Calculated properties

tetragonal Ta$_{2}$Ni$_{5}$Pd (P4/mmm), element: Pd
functional: r²SCAN
E$_{surf}$ for the lowest-energy termination of the most easily formed face: 2.11 J/m^2
electron work function for the energetically most favorable surface orientation and termination: 4.92 eV
plan-view Pd share of the lowest-surface-energy plane: 81 %